{"compound": "Rb2TeBrCl5", "space_group": "I4mm", "method": "DFT (r2SCAN)", "remark": "doubtful: the cell and its end members may not have kept one structure", "energy of mixing from Rb2TeCl6 and Rb2TeBr6 in the Fm-3m structure [meV/atom]": 3.102}
{"compound": "C", "space_group": "Fd-3m", "system": "(111) surface, 16.5 Å film, hydrogen-capped", "method": "PET-OMat-S (machine-learned potential)", "surface energy relative to the bulk and H2 molecules [J/m²]": -1.003}
{"compound": "MoSi2", "system": "thin (001)-oriented layer, thickness: approx. 8 Å", "method": "DFT-PBEsol", "density of states within about 0.2 eV of the Fermi level [states/eV per atom]": 0.487}
{"compound": "NbTa2TiC4", "space_group": "R3m", "method": "DFT (r2SCAN)", "density of states within about 0.4 eV of the Fermi level [states/eV per atom]": 0.309}